{"compound": "CuNiSn8", "space_group": "C222", "method": "PBE", "remark": "doubtful: it includes the strain energy of another functional's geometry", "enthalpy of mixing ΔH_mix from the Ccce end members CuSn4 and NiSn4 [meV per atom]": -1.694}